PET-OMat-S+D3(BJ) (machine-learned potential) gives Al substituting for Si (6-fold site) in Ge3Si3N8 [Imm2] (1 in 6) an energy of substitution of 0.92 eV. GGA-PBEsol predicts that Li6VBr4Cl4 [I4/mmm] (remark: doubtful: it includes the strain energy of another functional's geometry) has a ΔE_mix vs. Fm-3m Li6VCl8 and Fm-3m Li6VBr8 of 11.52 meV atom⁻¹. mBJ gives V substituting for Si (next to 2 Si and 2 Sn) in Si2GeSn [Pmm2] (under -2.4% of biaxial strain in the (001) plane ({001} on the underlying tetragonal axes), 1 in 16) a net spin magnetic moment per cell of 1 Bohr magnetons and a maximum atom-resolved spin moment of 0.987 Bohr magnetons. GGA-PBE predicts that the point defect Ba(Ca) (next to 2 Ca and 10 Sr) in Sr5Ca3 [I4/mmm] (sublattice concentration 1/12) has an a of 8.362 angstrom, a lattice constant c of 11.53 angstrom, a mean dopant-site bond length (CN = 12) of 4.219 angstrom and a relative change in mean atomic volume of 1.253 %.